1. Be3 Hg2 Se3 Te2 (space group #8), uniaxial [010] strain of +1%: r2SCAN meta-GGA hole mass (harmonic mean over directions) 0.414 m_e, energy relative to the unstrained cell 0.513 meV/atom, uniaxial stress, positive in tension 0.706 GPa